1. TaPt3 in Pmmn: r2SCAN DOS within ~0.2 eV of EF 0.510 states/eV per atom
2. GeTe in P63/mmc: r2SCAN (remark: doubtful: the gap is so narrow that the bands may be inverted) harmonic average of the effective mass of holes over crystal directions 0.051 m₀ [experimental value: GeTe (R3m): hole mass = 0.3 m_e (2e+20 carriers per cm³, density-of-states)]
3. In4PSb3 in P-4m2, No. 115, lattice parameters set to In4AsSb3 values: PBEsol shear modulus (VRH average) 22.09 GPa, isotropic Young's modulus in the Voigt–Reuss–Hill (VRH) scheme 56.29 GPa, elastic modulus C11 75.24 GPa, elastic modulus C12 18.32 GPa, elastic modulus C13 31.48 GPa, elastic modulus C33 60.51 GPa
4. indium arsenide (InAs), +1.5% uniaxial strain parallel to [111]: PET-OMat-S+D3(BJ) (machine-learned potential) elastic strain energy 1.662 meV per atom, uniaxial stress σ (positive in tension) 1.266 GPa
5. In2GaAl3P2N4 in P1, No. 1: HSE06@PBE calculated Eg^dir 2.377 eV
6. WMoSSe3 in P3m1, No. 156, -1% (0001) biaxial strain: CHGNet 0.3.0+D3(BJ) (machine-learned potential) volume 19.0 A^3/atom
7. titanium tantalum tungsten nitride (TiTaWN3) in Pm, No. 6, P = 1.5 GPa: rev-vdW-DF2 volume 10.1 A^3/atom
8. TaRu3 intermetallic in Pm-3m, No. 221: PBE ρ 13.60 g/cm3, mean nearest-neighbor separation 2.755 angstrom, unit-cell parameter a 3.896 angstrom, average Ru-site bond length (12 nearest neighbors) 2.755 angstrom